At the DFT-r2SCAN level, an ordered alloy with Sc on 1 of 2 Al sites in AlN (P63mc) (wurtzite structure, neutral AlScN2 cell of symmetry P3m1, Sc fills whole (0001) planes, in tension along [0001], other stresses relaxed) shows a lateral strain normal to both the tensile axis and [2-1-10] at 15% elongation of -3.2 %, a lateral strain normal to both the tensile axis and [2-1-10] at 17.5% elongation of -3.3 %, a lateral strain normal to both the tensile axis and [2-1-10] at 20% elongation of -3.4 % and a lateral strain normal to both the tensile axis and [2-1-10] at 22.5% elongation of -3.3 %. At the DFT-r2SCAN level, cubic ruthenium (Fm-3m) (tensile axis ∥ [111], all other σ_ij = 0) shows a [1-10] lateral strain at a longitudinal tensile strain of 1% of -0.2 % and a [1-10] lateral strain at a longitudinal tensile strain of 2.5% of -0.4 %. At the DFT-r2SCAN level, cubic tantalum (Im-3m) (tensile axis ∥ [111], all other σ_ij = 0) (remark: the structure may change to another form before the highest stress; past the first instability in r2SCAN) shows a lateral strain normal to both the tensile axis and [1-10] at 22.5% elongation of -6.2 %, a lateral strain normal to both the tensile axis and [1-10] at 25% elongation of -6.6 %, a lateral strain normal to both the tensile axis and [1-10] at 27.5% elongation of -7.0 %, a lateral strain normal to both the tensile axis and [1-10] at 30% elongation of -7.4 %, a lateral strain normal to both the tensile axis and [1-10] at 32.5% elongation of -7.8 % and a lateral strain normal to both the tensile axis and [1-10] at 35% elongation of -8.3 %. According to DFT-r2SCAN, cubic cobalt disilicide (Fm-3m) (CaF2-type, [110] compression, all other stresses relaxed to zero) has a transverse strain perpendicular to the loading direction and to [001] at 0.8% compressive strain of 0.0 %, a transverse strain perpendicular to the loading direction and to [001] at 2% compressive strain of 0.2 % and a transverse strain perpendicular to the loading direction and to [001] at 4% compressive strain of 0.5 %. At the DFT-r2SCAN level, ordered Zn-for-Si substitution (1 per 16 Si sites) in silicon (Fd-3m) (charge-neutral Si15Zn cell with F-43m symmetry, under [111] uniaxial tensile stress, remaining stresses zero) shows a [1-10] lateral strain at a longitudinal tensile strain of 1% of -0.2 %, a [1-10] lateral strain at a longitudinal tensile strain of 2.5% of -0.7 %, a [1-10] lateral strain at a longitudinal tensile strain of 5% of -1.3 %, a [1-10] lateral strain at a longitudinal tensile strain of 7.5% of -1.8 %, a [1-10] lateral strain at a longitudinal tensile strain of 10% of -2.2 % and a [1-10] lateral strain at a longitudinal tensile strain of 12.5% of -2.4 %. According to DFT-r2SCAN, cubic gallium arsenide (F-43m) (tensile axis ∥ [110], all other σ_ij = 0) has a [001] lateral strain at a longitudinal tensile strain of 30% of -17.0 % and a [001] lateral strain at a longitudinal tensile strain of 32.5% of -19.5 %. According to DFT-r2SCAN, cubic indium phosphide (F-43m) (pulled along [111] under a steady isostatic pressure of 8 GPa, otherwise free to deform, stress and strain zeroed after pressurization) has a [1-10] lateral strain at a longitudinal tensile strain of 15% of -3.6 %, a [1-10] lateral strain at a longitudinal tensile strain of 17.5% of -3.9 %, a [1-10] lateral strain at a longitudinal tensile strain of 20% of -4.3 %, a [1-10] lateral strain at a longitudinal tensile strain of 22.5% of -4.6 %, a [1-10] lateral strain at a longitudinal tensile strain of 23.8% of -4.6 % and a [1-10] lateral strain at a longitudinal tensile strain of 25% of -4.7 %.